r2SCAN+rVV10 gives C5H8N4O2 (space group Pca2_1) an average Bader charge of C of 0.65 e, an average Bader charge of H of 0.12 e, an average Bader charge of O of -1.19 e and an average Bader charge of N of -0.46 e. r2SCAN+U predicts that MgAm2VO6 (space group C2/m) has an average Bader charge of Mg of 1.75 e, an average Bader charge of Am of 2.08 e, an average Bader charge of V of 2.20 e and an average Bader charge of O of -1.35 e.